First-principles data

compound  space group  system  theory  remark  result
W at the Σ5 CSL twist boundary on the (001) plane of fcc Rh  -  Rh-site substitution, solute areal density 2.77 nm⁻²  r2SCAN + Landauer transport  this method missed its lab check on pure metals' clean boundaries; the solute changed the boundary's structure; may not be converged  specific resistance added to the clean boundary's 0.098 fΩ m²; specific resistance 0.496 fΩ m²; mean electron reflection probability 54.1 %; Landauer conductance per area 1.092 ×10¹⁵ S/m²
fluorinated m-HfO2(001) with 7.6 bridging F/nm²  -  C atom (bonded to 2 H, C and S) of intact adsorbed EtSH, coverage 0.95 × 10¹⁴ cm⁻²  HSE06 ΔSCF on r2SCAN+rVV10 geometries  not checked against measurements; one of several forms of this termination; the surface is metastable, as it has a lower form  core-level C 1s binding-energy shift (relative to C bonded to 2 H, C and S in gaseous EtSH) -0.28 eV
HCO adsorbed on the (0001) face of ruthenium with an existing adlayer of 2.5 acac/nm²  -  1.59 nm² cell, acac: acetylacetonate  RPBE//rev-vdW-DF2  the same calculation in rev-vdW-DF2 missed its lab check on clean surfaces; an adsorbed state may be short-lived  formation energy (against CH4(g), H2O(g) and H2(g)) 2.06 eV
AlN with dual cation substitution by Be (25%) and Sn (25%) in the layered-hexagonal (h-BN-type) phase, layers held planar  -  zero external stress, random alloy modelled by one Al24Be12Sn12N48 SQS  r²SCAN  not checked against measurements  energy relative to the wurtzite phase 303.6 meV per formula unit
adsorbed CH2CHCH → adsorbed CHCHCH + adsorbed H on η2-CuAl(001) with Al/Cu termination, lattice axes labelled so that b < c < a  -  -  r2SCAN+rVV10//rev-vdW-DF2  not checked against measurements  reaction energy (each species adsorbed separately) 0.34 eV
O vacancy in the near-interface region of amorphous Al2O3 on a single MoS2 layer  -  at a depth of 3.8 Å in amorphous Al2O3 from interface 2, 3-fold coordinated by Al  r2SCAN+rVV10  one site in one model; a nearby site is lower; a lower state of another sort isn't counted; not converged with the cell's size; a lower structure may be missing; the same calculation in HSE06 missed its lab check  effective correlation energy U (charge +1) 0.54 eV
β-Si3N4(0001) surface terminated with 6.0 NH2 and 6.0 NH per nm²  -  band of the C-H stretch of CH bonded to two C and Ru (4 modes per cell) at the reacting site after the step N-H* + Ru(EtCp)(dmpd) → N-Ru(EtCp)* + Hdmpd (dmpd = 2,4-dimethylpentadienyl), A_cell = 1.5 nm²  PBEsol  not checked against measurements; the product may have lower forms; rough, from few k-points  infrared intensity (per cell, summed over both in-plane directions) 25 km/mol
α-quartz SiO2  P3221  Sn on Si's site next to Sn on Si's site, charge -1, spin 1/2, about C1 symmetry, nucleus: O with 1 Si at 1.59 Å and 1 Sn at 1.95 Å, 3.35 Å from the atom with the most spin  HSE06  a lower, rearranged state exists  net p spin on the atom (in its PAW sphere) 0.019 electrons